{"compound": "LiGe4Se", "space_group": "P-3m1, trigonal", "method": "HSE", "calculated band-gap energy [eV]": 0.44}
{"compound": "Li2TiBr2Cl4", "space_group": "P4_2/mnm, tetragonal", "method": "HSE", "calculated band-gap energy [eV]": 2.72}